Calculated properties

compound; symmetry; method; net spin moment [μB/atom]
NaSrHgBi; Amm2; r2SCAN+rVV10; 0.0
BaCu2SnTe4; P3121; r2SCAN+rVV10; 0.0
Li2ZrWN4; Pc; r²SCAN; 0.0
VS; Cmcm; r2SCAN+rVV10; 0.0
La3BiO; Pm-3m; r2SCAN+rVV10; 0.0
M-Nb2O5; -; r²SCAN; 0.0
AlTiSbO6; P42nm; r²SCAN; 0.0
pyrite-type ZnSe2; Pa-3; r2SCAN+rVV10; 0.0
Co2Ni13; P-1; r²SCAN; 0.9
Ni3Zn2Ga; P-3m1; r²SCAN; 0.0
YCu6Si2; P4/mmm; r²SCAN; 0.0
Ba7PbMn6O20; Cm; r²SCAN; 0.0